{"compound": "SrMnIrO6", "space_group": "P312", "method": "r2SCAN+U and HSE06", "stiffness matrix element C11 [GPa]": 223, "stiffness matrix element C12 [GPa]": 107, "stiffness matrix element C13 [GPa]": 66.8, "stiffness matrix element C33 [GPa]": 118, "stiffness matrix element C44 [GPa]": 43.3, "stiffness matrix element C15 [GPa]": -16.5}
{"compound": "GeS2 (germanium disulfide)", "space_group": "I-42d", "method": "DFT-r2SCAN", "stiffness matrix element C11 [GPa]": 45.5, "stiffness matrix element C12 [GPa]": -0.7, "stiffness matrix element C13 [GPa]": 24.7, "stiffness matrix element C33 [GPa]": 44.7, "stiffness matrix element C44 [GPa]": 28.1, "stiffness matrix element C66 [GPa]": 12.5}
{"compound": "Rb2O2H2SeCl4", "space_group": "Cmc21", "method": "DFT-r2SCAN", "stiffness matrix element C11 [GPa]": 23.0, "stiffness matrix element C12 [GPa]": 12.1, "stiffness matrix element C13 [GPa]": 8.5, "stiffness matrix element C22 [GPa]": 25.9, "stiffness matrix element C23 [GPa]": 11.9, "stiffness matrix element C33 [GPa]": 25.7}
{"compound": "Sr2BiInS5", "space_group": "Cmc2_1", "method": "r2SCAN+rVV10 and r2SCAN", "stiffness matrix element C44 [GPa]": 25.5, "stiffness matrix element C55 [GPa]": 37.5, "stiffness matrix element C66 [GPa]": 27.0}
{"compound": "Co-Cl boracite (Co3B7O13Cl)", "space_group": "R3c", "method": "r2SCAN+U and HSE06", "stiffness matrix element C11 [GPa]": 307, "stiffness matrix element C12 [GPa]": 92.0, "stiffness matrix element C13 [GPa]": 84.3, "stiffness matrix element C33 [GPa]": 253, "stiffness matrix element C44 [GPa]": 95.4, "stiffness matrix element C14 [GPa]": -11.3}
{"compound": "C5H12CdCl3N", "space_group": "Cc", "method": "r2SCAN+rVV10 and r2SCAN", "stiffness matrix element C11 [GPa]": 32.9, "stiffness matrix element C12 [GPa]": 13.3, "stiffness matrix element C13 [GPa]": 10.5, "stiffness matrix element C22 [GPa]": 25.7, "stiffness matrix element C23 [GPa]": 10.3, "stiffness matrix element C33 [GPa]": 33.4}
{"compound": "AgGaP2S6", "space_group": "C2", "method": "r2SCAN+rVV10 and r2SCAN", "stiffness matrix element C44 [GPa]": 6.8, "stiffness matrix element C55 [GPa]": 7.6, "stiffness matrix element C66 [GPa]": 36.0, "stiffness matrix element C15 [GPa]": 1.0, "stiffness matrix element C25 [GPa]": -1.5, "stiffness matrix element C35 [GPa]": -0.4}
{"compound": "AgZnAsO4", "space_group": "I-4", "method": "DFT-r2SCAN", "stiffness matrix element C16 [GPa]": 1.2}
{"compound": "low-temperature La2WO6", "method": "DFT-r2SCAN", "stiffness matrix element C44 [GPa]": 40.0, "stiffness matrix element C55 [GPa]": 51.7, "stiffness matrix element C66 [GPa]": 44.2}
{"compound": "Ca4P6N12S", "space_group": "I-43m", "method": "DFT-r2SCAN", "stiffness matrix element C11 [GPa]": 214, "stiffness matrix element C12 [GPa]": 116, "stiffness matrix element C44 [GPa]": 65.3}
{"compound": "MgCdTeSe", "space_group": "R3m", "method": "r2SCAN+rVV10 and r2SCAN", "stiffness matrix element C11 [GPa]": 70.0, "stiffness matrix element C12 [GPa]": 35.1, "stiffness matrix element C13 [GPa]": 30.1, "stiffness matrix element C33 [GPa]": 71.7, "stiffness matrix element C44 [GPa]": 12.3, "stiffness matrix element C14 [GPa]": -6.1}
{"compound": "Te2SO7", "space_group": "Pmn2_1", "method": "r2SCAN+rVV10 and r2SCAN", "stiffness matrix element C11 [GPa]": 115, "stiffness matrix element C12 [GPa]": 54.5, "stiffness matrix element C13 [GPa]": 27.5, "stiffness matrix element C22 [GPa]": 97.2, "stiffness matrix element C23 [GPa]": 26.3, "stiffness matrix element C33 [GPa]": 40.8}
{"compound": "C8H6CdClN3O3S", "space_group": "P2_1", "method": "r2SCAN+rVV10 and r2SCAN", "stiffness matrix element C44 [GPa]": 1.5, "stiffness matrix element C55 [GPa]": 30.9, "stiffness matrix element C66 [GPa]": 8.7, "stiffness matrix element C15 [GPa]": 13.1, "stiffness matrix element C25 [GPa]": 4.1, "stiffness matrix element C35 [GPa]": 18.7}
{"compound": "HgZn2Te3", "space_group": "Cc", "method": "r2SCAN+rVV10 and r2SCAN", "stiffness matrix element C44 [GPa]": 17.8, "stiffness matrix element C55 [GPa]": 17.6, "stiffness matrix element C66 [GPa]": 23.2, "stiffness matrix element C15 [GPa]": 7.5, "stiffness matrix element C25 [GPa]": -7.3, "stiffness matrix element C35 [GPa]": 0.3}
{"compound": "PtSeS", "space_group": "P3m1", "method": "r2SCAN+rVV10 and r2SCAN", "stiffness matrix element C11 [GPa]": 195, "stiffness matrix element C12 [GPa]": 60.2, "stiffness matrix element C13 [GPa]": 29.5, "stiffness matrix element C33 [GPa]": 25.1, "stiffness matrix element C44 [GPa]": 26.8, "stiffness matrix element C14 [GPa]": -17.0}
{"compound": "Ba4SbPO", "space_group": "I4mm", "method": "r2SCAN+rVV10 and r2SCAN", "stiffness matrix element C11 [GPa]": 66.9, "stiffness matrix element C12 [GPa]": 30.3, "stiffness matrix element C13 [GPa]": 24.3, "stiffness matrix element C33 [GPa]": 68.6, "stiffness matrix element C44 [GPa]": 17.3, "stiffness matrix element C66 [GPa]": 24.3}
{"compound": "BaCaZnBi2", "space_group": "Cmc21", "method": "r2SCAN+rVV10 and r2SCAN", "stiffness matrix element C44 [GPa]": 14.0, "stiffness matrix element C55 [GPa]": 24.1, "stiffness matrix element C66 [GPa]": 38.4}
{"compound": "Mn2VO9", "space_group": "P2_1", "method": "r2SCAN+U+rVV10 and HSE06", "stiffness matrix element C44 [GPa]": 11.1, "stiffness matrix element C55 [GPa]": 33.5, "stiffness matrix element C66 [GPa]": 14.7, "stiffness matrix element C15 [GPa]": 10.2, "stiffness matrix element C25 [GPa]": -0.8, "stiffness matrix element C35 [GPa]": -3.9}
{"compound": "BaO3", "space_group": "Aea2", "method": "DFT-r2SCAN", "stiffness matrix element C11 [GPa]": 69.3, "stiffness matrix element C12 [GPa]": 60.9, "stiffness matrix element C13 [GPa]": 25.9, "stiffness matrix element C22 [GPa]": 112, "stiffness matrix element C23 [GPa]": 45.0, "stiffness matrix element C33 [GPa]": 77.1}
{"compound": "Sr2MgBiSb", "space_group": "Cmc21", "method": "r2SCAN+rVV10 and r2SCAN", "stiffness matrix element C44 [GPa]": 17.2, "stiffness matrix element C55 [GPa]": 28.7, "stiffness matrix element C66 [GPa]": 31.6}
{"compound": "ZnBe2Te3", "space_group": "Cc", "method": "DFT-r2SCAN", "stiffness matrix element C44 [GPa]": 31.8, "stiffness matrix element C55 [GPa]": 31.4, "stiffness matrix element C66 [GPa]": 38.3, "stiffness matrix element C15 [GPa]": 9.5, "stiffness matrix element C25 [GPa]": -9.2, "stiffness matrix element C35 [GPa]": 0.5}
{"compound": "CdSbP", "space_group": "C2", "method": "r2SCAN+rVV10 and r2SCAN", "stiffness matrix element C44 [GPa]": 6.3, "stiffness matrix element C55 [GPa]": 35.1, "stiffness matrix element C66 [GPa]": 33.7, "stiffness matrix element C15 [GPa]": -6.4, "stiffness matrix element C25 [GPa]": 2.1, "stiffness matrix element C35 [GPa]": -15.6}
{"compound": "Ba3Ge6O9N4", "space_group": "P3", "method": "DFT-r2SCAN", "stiffness matrix element C15 [GPa]": -13.8}
{"compound": "TlZnAsO4", "space_group": "P2_1", "method": "DFT-r2SCAN", "stiffness matrix element C44 [GPa]": 20.7, "stiffness matrix element C55 [GPa]": 18.4, "stiffness matrix element C66 [GPa]": 14.3, "stiffness matrix element C15 [GPa]": -3.1, "stiffness matrix element C25 [GPa]": 2.6, "stiffness matrix element C35 [GPa]": -2.0}